First-principles data

According to transition-state theory on ωB97M-V//r2SCAN+rVV10, tetrakis(dimethylamido)titanium adsorbed on amorphous SiO$_2$ with 4.1 OH/nm² (simulation cell cross-section 1.45 nm²) (remark: not checked against measurements; one patch of a glass that a learned potential made; the slab has a lower form) has an Arrhenius E$_{des}$ for intact molecular desorption at 250 °C of 1.11 eV, a log10 of the rate coefficient for molecular desorption in s⁻¹ at 150 °C of 7.1, a log10 of the rate coefficient for molecular desorption in s⁻¹ at 250 °C of 9.6, a log10 of the rate coefficient for molecular desorption in s⁻¹ at 350 °C of 11.3 and a log10 of the rate coefficient for molecular desorption in s⁻¹ at 450 °C of 12.5.